Formula	System	Theory	Remark	Energy of the molecule beside the bond before it reacts (relative to the free gas and the empty glass) [eV]
B/P co-doped amorphous silica (3 B and 2 P per 14 Si, Si<sub>28</sub>B<sub>6</sub>P<sub>4</sub>O<sub>75</sub> supercell)	reaction P=O + HCl → P(Cl)-OH of one molecule with one P=O bond, at a representative 1.45 Å P=O bond, attack at the P of the PO₄ unit with bonds of 1.45, 1.57, 1.57 and 1.58 Å, double-bond O linked to 1 P	rev-vdW-DF2 on r2SCAN+rVV10 geometries	not checked against measurements; the glass is a bond-switching model	-0.50
amorphous Si<sub>40</sub>C<sub>44</sub>H<sub>60</sub> (SiC:H, [H] = 42 at.%)	reaction Si-CH3 + HBr → Si-Br + CH4 of one molecule with one Si-CH3 bond, at one 1.89 Å Si–C bond chosen for a low-energy product, with the attacked Si bonded to 4 C and the leaving C bonded to 3 H and 1 Si at 104°, 109° and 122° to the bond	r2SCAN+rVV10	not checked against measurements; the glass is a bond-switching model	-0.30
amorphous GeO2	reaction Ge-O + HBr → Ge-Br + H-O of one molecule with one Ge-O bond, at one 1.74 Å bond picked as typical, with the attacked Ge bonded to 4 O, and the leaving O to 2 Ge at an angle of 127° to the bond	PBE0-D3(BJ) on r2SCAN+rVV10 geometries	not checked against measurements; a learned potential made the glass	-0.47
amorphous-phase HfAl<sub>2</sub>O<sub>5</sub>	reaction Hf-O + H2 → Hf-H + H-O of one molecule with one Hf-O bond, attack at the Hf of one HfO7 unit, on a typical 2 Å bond whose leaving O is linked to 1 Al and 2 Hf at 103° and 121° to it	PBE0-D3(BJ) on r2SCAN+rVV10 geometries	not checked against measurements; a learned potential made the glass; the search is unsure in glasses with a metal	0.64
amorphous-phase SrTiO<sub>3</sub>	reaction Sr-O + NH3 → Sr-NH2 + H-O of one molecule with one Sr-O bond, at one 2.5 Å bond picked as typical, with the attacked Sr bonded to 8 O, and the leaving O to 1 Ti and 4 Sr at angles of 87°, 95°, 104° and 105° to the bond	r2SCAN on r2SCAN+rVV10 geometries	not checked against measurements; a learned potential made the glass; other bonds change too; the search is unsure in glasses with a metal	0.67
amorphous-phase GeSe<sub>2</sub>	reaction Ge-Se + HBr → Ge-Br + H-Se of one molecule with one Ge-Se bond, scissile bond of 2.44 Å chosen to give a low-energy product, attacked Ge center 2-fold coordinated by Se, departing Se 2-fold by Ge with a bond angle of 94°	r2SCAN on r2SCAN+rVV10 geometries	not checked against measurements; a learned potential made the glass	0.21
amorphous SiO2 of ordinary density, built by bond switching	reaction Si-O + HBr → Si-Br + H-O of one molecule with one Si-O bond, at one 1.62 Å bond picked for a low transition state, with the attacked Si bonded to 4 O, and the leaving O to 2 Si at an angle of 122° to the bond	r2SCAN+rVV10	not checked against measurements; the glass is a bond-switching model	0.14
amorphous-phase La<sub>2</sub>Si<sub>2</sub>O<sub>7</sub>	reaction La-O + CH3OH → La-OCH3 + H-O of one molecule with one La-O bond, at a representative 2.64 Å La–O bond, with the attacked La coordinated by 8 O, and the leaving O by 1 Si and 3 La at 94°, 98° and 113° to that bond	PBE0-D3(BJ) on r2SCAN+rVV10 geometries	not checked against measurements; a learned potential made the glass; other bonds change too; the search is unsure in glasses with a metal	0.69